Computed values

| formula | space group | functional | result | experimental value |
|---|---|---|---|---|
| orthorhombic Al₄InZnAs₅Te | Pmc2₁ | a search for surface states (r2SCAN) | theoretical total in-gap energy width of surface states 0.02 eV; theoretical extent of occupied surface states into the band gap 0.00 eV; theoretical intrusion of empty surface bands into the bulk gap 0.02 eV | - |
| orthorhombic WNb₁₁B₁₂ | Amm2 | r2SCAN | theoretical E_g 0.00 eV | - |
| orthorhombic InBiBa₂Se₅ | Pnma | HSE06 | theoretical E_g 2.36 eV | InBiBa2Se5 (Cmc21): optical gap = 1.4 eV (powder, 298 K, diffuse reflectance) |
| orthorhombic HfBaSe₂S | Pnma | HSE06 | theoretical E_g 1.43 eV | - |
| hexagonal ZnTe | P6₃mc | DD-RSH-CAM with spin-orbit coupling | theoretical DD-RSH-CAM minimum direct gap minus fundamental gap 0.00 eV | - |
| rhombohedral BaSiF₆ | R3̄m | r2SCAN | ρ 4.44 g/cm3; decomposition energy (negative if stable) -159 meV per atom; energy of cohesion 5.34 eV atom⁻¹ | density = 4.29 g/cm³ (rhombohedral) |
| Rb3Zn4GaF12 | I4mm | derived from HSE06, and from the study of self-trapping (r2SCAN+rVV10, with the carrier's self-interaction removed), with any spin-orbit correction | theoretical bandgap with any SOC correction, minus the depth of the hole polaron level 1.38 eV | - |
| monoclinic MnNiF₈ | P2/c | HSE06 | theoretical direct band gap 3.07 eV | - |
| orthorhombic Au₂TiHf₂B₄ | Immm | r2SCAN | mean atomic volume 12.2 Å^3/atom | - |
| Y2C2Te | Pnma | r2SCAN+rVV10 | formation energy from the elements -0.96 eV atom⁻¹ | - |
| rhombohedral Zr₂CuN₃ | R3̄m | the study of doping limits (r2SCAN, against HSE06's band edges) | p-type doping limit above the VBM 0.95 eV; CBM energy minus n-type Fermi-level pinning energy 0.09 eV | - |
| monoclinic Pd₂Gd₂O₇ | P2₁ | r2SCAN | ρ 7.88 g/cm3; decomposition energy (negative if stable) 118 meV per atom; energy of cohesion 5.24 eV atom⁻¹ | - |